Simulation summary

compound & symmetry & system & functional & remark & defect formation enthalpy ΔH$_{f}$ [eV] \\
\hline
Cu1 La1 Mg4 & #189 & neutral Mg on the La site (MgLa), 54-atom cell, from the pure elements & r²SCAN & - & 1.3 \\
Ba1 O6 Ru1 Sb1 & #149 & neutral O monovacancy (VO), 27-atom cell, from the pure elements & PBEsol & - & 3.2 \\
Au1 Ba1 S3 Sc1 & #63 & neutral S interstitial (S$_\text{i}$), 36-atom cell, from the pure elements & r²SCAN & - & 1.0 \\
Pd5BiAs & P4/mmm & neutral Bi-on-As antisite, 28-atom cell, from the pure elements & HSE06 & doubtful: it includes the strain energy of another functional's geometry & 1.2 \\
Pt1 S2 Se8 Sn4 & #156 & neutral Se monovacancy (VSe) (site 7 of 8), 45-atom cell, from the pure elements & HSE06 & doubtful: it includes the strain energy of another functional's geometry & 1.2 \\
Cd4 Hg1 S6 Zn1 & #156 & neutral Cd interstitial (Cd$_\text{i}$), 36-atom cell, from the pure elements & r2SCAN+D3(BJ)-ATM & - & 1.3 \\
Co6 Nb1 Ti1 & #225 & neutral Nb monovacancy (VNb), 32-atom cell, from the pure elements & PBEsol & doubtful: the cells may be in different spin or electronic states, so their differences needn't come from the stated change & 3.9 \\
As7 Ga2 In5 & #119 & neutral Ga on the In site (GaIn) (site 1 of 3), 28-atom cell, from the pure elements & r²SCAN & - & -0.1 \\
Ga1 In1 S1 Se1 & #12 & neutral Ga monovacancy (VGa), 24-atom cell, from the pure elements & LDA & doubtful: it includes the strain energy of another functional's geometry & 3.1 \\
Hf1 Mo2 N3 & #182 & neutral Mo monovacancy (VMo) (site 2 of 2), 36-atom cell, from the pure elements & HSE06 & doubtful: it includes the strain energy of another functional's geometry & 0.6 \\
ordered Cd$_{0.25}$Zn$_{0.75}$Te & #1 & neutral Zn on the Cd site (ZnCd), 32-atom cell, from the pure elements & SCAN+rVV10 & doubtful: it includes the strain energy of another functional's geometry & 0.0 \\
Fe3 Ta1 V2 & #123 & neutral vanadium monovacancy (v$_\text{V}$), 24-atom cell, from the pure elements & r²SCAN & doubtful: the cells may be in different spin or electronic states, so their differences needn't come from the stated change & 3.1 \\
Ga1 N5 Sc2 Y2 & #166 & neutral Y monovacancy (VY), 30-atom cell, from the pure elements & MACE-MPA-0 (machine-learned potential) & - & 6.4 \\
Al1 Ce1 H2 Ir1 & #194 & neutral Ce on the Al site (CeAl), 30-atom cell, from the pure elements & PBEsol & - & 1.6 \\
Al1 N1 Ti1 & #119 & neutral Ti monovacancy (VTi), 30-atom cell, from the pure elements & HSE06 & doubtful: it includes the strain energy of another functional's geometry & 2.0 \\
Ba2GeBi5 & I4mm & neutral Bi vacancy (5-fold site), 32-atom cell, from the pure elements & PBEsol & - & 0.8 \\